Computed values

(110) tetragonal In₄MgCa₃ surface in P4/mmm, 5.3 Å film by HSEsol -> calculated band gap 0.00 eV
trigonal MgRbSbBr₆ in P312, Te_Br defect, 5.56% Te by PBEsol -> net spin moment of the cell 1 μB, largest spin moment on one atom 0.451 μB
tetragonal Al₂PtSrSi in I4mm by PET-OMAD-S (machine-learned potential) -> bulk modulus 85 GPa
tetragonal Ga₄InZn₃Ca₂ in P4̄m2, neutral Ga_Zn defect (8-fold site), 30-atom cell by r2SCAN -> density of states within about 0.4 eV of the Fermi level 0.270 states/eV per atom